Q: What does PBEsol give for Pd2TeSeS2 (Pc)?
A: The ΔH_mix relative to PdSeS (Pca21) and PdTeS (Pca21) is 5.817 meV/atom.